Simulation summary

With DFT (r2SCAN), we obtain for IrCo₃Rh₈Mo₄ [Cm] a mean distance between the iridium site and the 12 closest atoms of 2.692 Å.